{"compound": "Fe₃MnNb₂", "space_group": "P6₃/mmc, No. 194", "system": "(112̄2)-oriented surface", "method": "r²SCAN", "surface energy γ [J m⁻²]": 2.57}
{"compound": "Ti₆ON₂", "space_group": "Pnnm, No. 58", "system": "(113)-oriented surface", "method": "r2SCAN+rVV10", "surface energy γ [J m⁻²]": 2.55}
{"compound": "Ca6ZrO8", "space_group": "Fm-3m", "system": "(311) surface", "method": "r²SCAN", "surface energy γ [J m⁻²]": 1.42}
{"compound": "VCdCuO₄", "space_group": "Cmcm, No. 63", "system": "(100)-oriented surface", "method": "r²SCAN", "surface energy γ [J m⁻²]": 0.65}
{"compound": "TaGe", "space_group": "Pnma", "system": "(001) surface", "method": "r²SCAN", "surface energy γ [J m⁻²]": 1.13}
{"compound": "TiHf₂N", "space_group": "Immm, No. 71", "system": "(001)-oriented surface", "method": "r2SCAN+rVV10", "surface energy γ [J m⁻²]": 2.53}
{"compound": "Ir₃La₂Ge₅", "space_group": "Ibam, No. 72", "system": "(021)-oriented surface", "method": "r²SCAN", "surface energy γ [J m⁻²]": 1.28}
{"compound": "LaBaTe₄", "space_group": "Pmma, No. 51", "system": "(001)-oriented surface", "method": "r²SCAN", "surface energy γ [J m⁻²]": 0.28}
{"compound": "GaInMgO₄", "space_group": "Imma, No. 74", "system": "(121)-oriented surface", "method": "r²SCAN", "surface energy γ [J m⁻²]": 1.55}
{"compound": "Ga₃Sc₅", "space_group": "I4/mcm, No. 140", "system": "(112)-oriented surface", "method": "r2SCAN+rVV10", "surface energy γ [J m⁻²]": 1.50}
{"compound": "Fe₄Zr₃Si₄", "space_group": "Immm, No. 71", "system": "(013)-oriented surface", "method": "r2SCAN+rVV10", "surface energy γ [J m⁻²]": 2.39}
{"compound": "Sn₇CoLa₃", "space_group": "Amm2, No. 38", "system": "(011)-oriented surface, spin-paired calculation", "method": "r2SCAN+rVV10", "surface energy γ [J m⁻²]": 1.02}
{"compound": "Ni₂SmP₂", "space_group": "I4/mmm, No. 139", "system": "(001)-oriented surface, spin-paired calculation", "method": "r²SCAN", "surface energy γ [J m⁻²]": 1.42}
{"compound": "B2 TiZn", "space_group": "Pm-3m", "system": "(110) surface", "method": "r²SCAN", "surface energy γ [J m⁻²]": 2.08}
{"compound": "Zn₃P₂S₈", "space_group": "P4̄n2, No. 118", "system": "(111)-oriented surface", "method": "r²SCAN", "surface energy γ [J m⁻²]": 0.30}
{"compound": "NiPtSi2", "space_group": "P21/m", "system": "(011) surface, no spin", "method": "r²SCAN", "surface energy γ [J m⁻²]": 1.46}
{"compound": "Sc₂La₂O", "space_group": "P4/mmm, No. 123", "system": "(100)-oriented surface", "method": "r2SCAN+rVV10", "surface energy γ [J m⁻²]": 1.25}
{"compound": "Be₂PN₃", "space_group": "Cmc2₁, No. 36", "system": "(010)-oriented surface", "method": "r²SCAN", "surface energy γ [J m⁻²]": 1.95}
{"compound": "DyNiSi2", "space_group": "Cmcm", "system": "(131) surface, no spin", "method": "r²SCAN", "surface energy γ [J m⁻²]": 1.46}
{"compound": "orthorhombic nickel germanide", "space_group": "Pnma, No. 62", "system": "(011)-oriented surface, spin-paired calculation", "method": "r²SCAN", "surface energy γ [J m⁻²]": 1.32}
{"compound": "TiAgLiF₆", "space_group": "P3̄1c, No. 163", "system": "(101̄0)-oriented surface", "method": "r²SCAN", "surface energy γ [J m⁻²]": 0.29}
{"compound": "Mo₄Nb₃Ti₂", "space_group": "I4/mmm, No. 139", "system": "(105)-oriented surface", "method": "r²SCAN", "surface energy γ [J m⁻²]": 2.55}
{"compound": "silver metagermanate (Ag₂GeO₃)", "space_group": "P2₁2₁2₁, No. 19", "system": "(120)-oriented surface", "method": "r²SCAN", "surface energy γ [J m⁻²]": 0.57}
{"compound": "NiNbAs", "space_group": "Pnma, No. 62", "system": "(101)-oriented surface, spin-paired calculation", "method": "r2SCAN+rVV10", "surface energy γ [J m⁻²]": 2.01}
{"compound": "Fe₃Th₂B₆", "space_group": "Cmmm, No. 65", "system": "(221)-oriented surface, spin-paired calculation", "method": "r²SCAN", "surface energy γ [J m⁻²]": 2.03}
{"compound": "SnCu₂CaSe₄", "space_group": "I4̄, No. 82", "system": "(101)-oriented surface", "method": "r²SCAN", "surface energy γ [J m⁻²]": 0.34}
{"compound": "NbBaS₃", "space_group": "P6₃/mmc, No. 194", "system": "(303̄1)-oriented surface", "method": "r2SCAN+rVV10", "surface energy γ [J m⁻²]": 0.57}
{"compound": "AlKSe₂", "space_group": "I4/mcm, No. 140", "system": "(110)-oriented surface", "method": "r²SCAN", "remark": "may be polar", "surface energy γ [J m⁻²]": 1.02}
{"compound": "Sn₃NiHf₅", "space_group": "P6₃/mcm, No. 193", "system": "(0001)-oriented surface, spin-paired calculation", "method": "r²SCAN", "surface energy γ [J m⁻²]": 1.57}
{"compound": "Cu₄ZrGdSi₄", "space_group": "P4/mmm, No. 123", "system": "(112)-oriented surface", "method": "r²SCAN", "surface energy γ [J m⁻²]": 1.48}
{"compound": "PbMgF6", "space_group": "R-3", "system": "(01-15) surface", "method": "r²SCAN", "remark": "may be polar", "surface energy γ [J m⁻²]": 1.26}
{"compound": "PaScBa₂O₆", "space_group": "Fm3̄m, No. 225", "system": "(100)-oriented surface", "method": "r²SCAN", "surface energy γ [J m⁻²]": 1.01}